Simulation summary

r²SCAN predicts that B4SbAs3 in P-43m has a mass density of 5.470 g/cm^3, an avg. NN distance rNN of 2.113 Å, a cell length a of 4.909 Å, an average distance d_avg from As to the 4 nearest atoms of 2.100 Å and an average distance d_avg from Sb to the 4 nearest atoms of 2.209 Å.

r²SCAN+D3(BJ) predicts that SnPt2S2TeSe3 in Cm has a mass density of 7.578 g/cm^3, an avg. NN distance rNN of 2.494 Å, a cell length a of 13.04 Å, a cell length b of 3.759 Å, a c-axis lattice parameter of 8.549 Å and a lattice angle β of the conventional cell of 101.3 degrees.

HSE06 predicts that ordered Sc₀.₈Ga₀.₂N in I4/m, no. 87 has a mass density of 4.840 g/cm^3, an avg. NN distance rNN of 2.202 Å, a cell length a of 7.012 Å, a c-axis lattice parameter of 4.460 Å and a mean bond length between the Ga site and its 6 nearest neighbours of 2.209 Å.

r²SCAN gives RuSi2 in I4/mcm a mass density of 6.211 g/cm^3, an avg. NN distance rNN of 2.428 Å, a cell length a of 5.565 Å, a c-axis lattice parameter of 5.429 Å and a mean bond length between the Ru site and its 10 nearest neighbours of 2.553 Å.

r²SCAN predicts that ordered AlP₀.₇₅As₀.₂₅ in Pmm2, no. 25 has a mass density of 2.712 g/cm^3, an avg. NN distance rNN of 2.382 Å, a cell length a of 3.909 Å, a cell length b of 7.818 Å, a c-axis lattice parameter of 5.525 Å and a mean bond length between the Al site and its 4 nearest neighbours of 2.394 Å.

r²SCAN+D3(BJ) predicts that HfSn₂S₆ in R3̄, no. 148 has a mass density of 4.859 g/cm^3, an avg. NN distance rNN of 2.565 Å, a cell length a of 6.343 Å, a c-axis lattice parameter of 17.90 Å and a mean bond length between the Hf site and its 6 nearest neighbours of 2.569 Å.

HSE06 gives NaCuS in P4/nmm, no. 129 a mass density of 3.873 g/cm^3, an avg. NN distance rNN of 2.584 Å, a cell length a of 3.930 Å, a c-axis lattice parameter of 6.586 Å and a mean bond length between the Cu site and its 4 nearest neighbours of 2.443 Å.

r²SCAN gives SrCdSi in I4̄m2, no. 119 a mass density of 4.737 g/cm^3, an avg. NN distance rNN of 2.809 Å, a cell length a of 4.522 Å, a c-axis lattice parameter of 15.64 Å and a mean bond length between the Cd site and its 3 nearest neighbours of 2.679 Å.

r²SCAN predicts that BeMg₃S₂Se₂ in R3m, no. 160 has a mass density of 2.842 g/cm^3, an avg. NN distance rNN of 2.361 Å, a cell length a of 3.961 Å, a c-axis lattice parameter of 39.22 Å and a mean bond length between the Mg site and its 4 nearest neighbours of 2.477 Å.

r²SCAN gives Pt₂Ni₂AgIrAl₆ in I4mm, no. 107 a mass density of 9.865 g/cm^3, an avg. NN distance rNN of 2.552 Å, a cell length a of 4.262 Å, a c-axis lattice parameter of 17.97 Å, an average distance d_avg from Ag to the 14 nearest atoms of 2.822 Å and an average distance d_avg from Ir to the 14 nearest atoms of 2.806 Å.

r²SCAN predicts that cesium cadmium chloride in P6₃/mmc, no. 194 has a mass density of 3.799 g/cm^3, an avg. NN distance rNN of 2.853 Å, a cell length a of 7.394 Å, a c-axis lattice parameter of 6.493 Å and a mean bond length between the Cs site and its 12 nearest neighbours of 3.806 Å.

r²SCAN predicts that InGa₂Al₂N₅ in R3m, no. 160 has a mass density of 5.329 g/cm^3, an avg. NN distance rNN of 1.930 Å, a cell length a of 3.207 Å, a c-axis lattice parameter of 39.70 Å and a mean bond length between the N site and its 4 nearest neighbours of 1.974 Å.

r²SCAN predicts that ScZrZn₄Ga₂ in P6̄m2, no. 187 has a mass density of 6.686 g/cm^3, an avg. NN distance rNN of 2.617 Å, a cell length a of 4.222 Å, a c-axis lattice parameter of 8.643 Å and a mean bond length between the Zn site and its 11 nearest neighbours of 2.772 Å.

r²SCAN predicts that Ga₃AlBSb₅ in Imm2, no. 44 has a mass density of 5.328 g/cm^3, an avg. NN distance rNN of 2.568 Å, a cell length a of 4.202 Å, a cell length b of 4.212 Å, a c-axis lattice parameter of 30.14 Å and a mean bond length between the Sb site and its 4 nearest neighbours of 2.590 Å.

r²SCAN predicts that CuPd₂In in Fm3̄m, no. 225 has a mass density of 10.64 g/cm^3, an avg. NN distance rNN of 2.707 Å, a cell length a of 6.251 Å and a mean bond length between the Cu site and its 8 nearest neighbours of 2.707 Å.

HSE06 gives ZnSiPSb in I2₁2₁2₁, no. 24 a mass density of 4.433 g/cm^3, an avg. NN distance rNN of 2.397 Å, a cell length a of 5.673 Å, a cell length b of 5.785 Å, a c-axis lattice parameter of 11.24 Å and a mean bond length between the Sb site and its 4 nearest neighbours of 2.569 Å.

PBEsol gives ordered Sn₀.₅Ge₀.₅Te₂ in P4̄2c, no. 112 a mass density of 5.680 g/cm^3, an avg. NN distance rNN of 2.640 Å, a cell length a of 6.021 Å, a c-axis lattice parameter of 11.32 Å and an average distance d_avg from Te to the 2 nearest atoms of 2.697 Å.

r²SCAN gives SrCaCuGa in Amm2, no. 38 a mass density of 3.908 g/cm^3, an avg. NN distance rNN of 2.788 Å, a cell length a of 4.373 Å, a cell length b of 4.505 Å, a c-axis lattice parameter of 11.26 Å and a mean bond length between the Cu site and its 2 nearest neighbours of 2.456 Å.

r²SCAN gives Ba₂TiFeO₆ in Fm3̄m, no. 225 a mass density of 6.291 g/cm^3, an avg. NN distance rNN of 2.148 Å, a cell length a of 7.941 Å and a mean bond length between the Ti site and its 6 nearest neighbours of 1.989 Å.

r²SCAN gives HfMnCoGe in F4̄3m, no. 216 a mass density of 11.41 g/cm^3, an avg. NN distance rNN of 2.584 Å, a cell length a of 5.967 Å and a mean bond length between the Hf site and its 8 nearest neighbours of 2.584 Å.

r²SCAN gives ordered Sc₀.₅In₀.₅N in P4̄m2, no. 115 a mass density of 5.200 g/cm^3, an avg. NN distance rNN of 2.118 Å, an average distance d_avg from In to the 4 nearest atoms of 2.172 Å and an average distance d_avg from Sc to the 4 nearest atoms of 2.101 Å.

PBEsol gives Sn₄S₂SeTe in Cm, no. 8 a mass density of 5.933 g/cm^3, an avg. NN distance rNN of 2.859 Å, a cell length a of 14.06 Å, a cell length b of 4.194 Å, a c-axis lattice parameter of 7.163 Å and a lattice angle β of the conventional cell of 98.96 degrees.

HSE06 predicts that ordered Ga₀.₅In₀.₅S in R3m, no. 160 has a mass density of 4.667 g/cm^3, an avg. NN distance rNN of 2.551 Å, a cell length a of 3.591 Å, a c-axis lattice parameter of 23.77 Å and a mean bond length between the Ga site and its 6 nearest neighbours of 2.491 Å.

r²SCAN+rVV10 predicts that VWS₂Te₂ in P6̄m2, no. 187 has a mass density of 7.149 g/cm^3, an avg. NN distance rNN of 2.562 Å, a cell length a of 3.372 Å, a c-axis lattice parameter of 13.07 Å and a mean bond length between the V site and its 6 nearest neighbours of 2.419 Å.

r²SCAN gives KHg₂GaTe₄ in I4̄2m, no. 121 a mass density of 5.959 g/cm^3, an avg. NN distance rNN of 2.778 Å, a cell length a of 7.473 Å, a c-axis lattice parameter of 10.18 Å and a mean bond length between the K site and its 4 nearest neighbours of 3.384 Å.

r²SCAN gives Y₃AlAs₄ in R3m, no. 160 a mass density of 3.992 g/cm^3, an avg. NN distance rNN of 2.662 Å, a cell length a of 4.372 Å, a c-axis lattice parameter of 44.73 Å and an As-site bond distance averaged over the first neighbor shell of 2.715 Å.

r²SCAN gives Al₂SSe₂ in Cc, no. 9 a mass density of 3.325 g/cm^3, a cell length a of 11.65 Å, a cell length b of 6.643 Å, a c-axis lattice parameter of 7.361 Å, a lattice angle β of the conventional cell of 121.2 degrees and a mean bond length between the Al site and its 4 nearest neighbours of 2.371 Å.

r²SCAN gives Cu₂CdGeS₂Se₂ in Fmm2, no. 42 a mass density of 5.189 g/cm^3, an avg. NN distance rNN of 2.342 Å, a cell length a of 7.945 Å, a cell length b of 7.974 Å, a c-axis lattice parameter of 10.79 Å and a mean bond length between the Ge site and its 4 nearest neighbours of 2.328 Å.

r²SCAN gives YHfNbO6 in P-31c a mass density of 6.404 g/cm^3, an avg. NN distance rNN of 2.037 Å, a cell length a of 5.339 Å, a c-axis lattice parameter of 9.584 Å and a mean bond length between the Y site and its 6 nearest neighbours of 2.308 Å.

r²SCAN predicts that Sr₂Au₂SSeF₂ in P4mm, no. 99 has a mass density of 7.715 g/cm^3, an avg. NN distance rNN of 2.613 Å, a cell length a of 4.102 Å, a c-axis lattice parameter of 9.189 Å and a mean bond length between the Au site and its 8 nearest neighbours of 2.833 Å.

r²SCAN predicts that Ti₂WC₂Si in P6̄m2, no. 187 has a mass density of 7.716 g/cm^3, an avg. NN distance rNN of 2.205 Å, a cell length a of 3.083 Å, a c-axis lattice parameter of 17.34 Å and a mean bond length between the W site and its 3 nearest neighbours of 2.125 Å.

r²SCAN predicts that HfWN in P31m, no. 157 has a mass density of 15.48 g/cm^3, an avg. NN distance rNN of 2.133 Å, a cell length a of 5.299 Å, a c-axis lattice parameter of 4.981 Å and a mean bond length between the Hf site and its 3 nearest neighbours of 2.226 Å.